Computed values

compound	symmetry	case	method	remark	net moment [μB/atom]
FeTi2S4	Fd-3m	-	WC	-	0.00
V2Fe	I4/mmm	-	r2SCAN+SOC	doubtful	0.09
FeGaAl	P42/mmc	-	LAK	not the ground state	0.54
Ca2HfFeO6	Fm-3m	at the lattice parameters of Ba2HfFeO6	HSE12	-	0.20
NpCuSbO	P4/nmm	+5.4% shear strain between [110] and [001]	DFT-HSE06	-	0.81
Co4CuSn5	P4/mmm	-	MS-PBEl	-	0.35
NbCoSe2	P-4m2	(001) plane strained biaxially by +1.2%	HSEsol	-	0.18
TiRuFeAl	F-43m	-	DFT-r2SCAN	-	0.23
OsHBr2Cl4	C2/m	-3% biaxial strain in the (100) plane, other dimensions held	DFT (LDA)	-	0.37
URh2Sn2	I4/mmm	-	DFT-HSE06	not the ground state	0.00
Li3NpO4	Fmmm	-	HSE06+SOC	-	0.21
TaCoPt2Al4	P4/mmm	-	DFT-PBEsol	-	0.08
La2CuN3	Immm	-	DFT-PBEsol	-	0.00
CsIrF6	R-3m	-	vdW-DF-C09	-	0.25
SrVO3	P21/m	-	PBEsol+SOC	-	0.20
Cr2Co3Ir3	Fmmm	-	DFT-HSE06	doubtful: the cell isn't fully relaxed	1.52
Li2MnCl4	I-42m	-	DFT-PBEsol	-	0.71
LaRuCrSi2	I-4m2	-	PBEsol+SOC	-	0.41
Cu3P2O8	P-1	-	DFT-r2SCAN	not the ground state; doubtful: two programs disagree under PBEsol	0.23
Ta2Co3NiSi4	P-4m2	-	DFT (LDA)	-	0.00
CoNi5	Cmmm	-	DFT-PBEsol	-	0.81
NdSBr	P4/nmm	-	revM06	-	1.00
K2RuF6	P-3m1	-	DFT-r2SCAN	-	0.22
Ti	Pm-3n	-	DFT-HSE06	-	1.02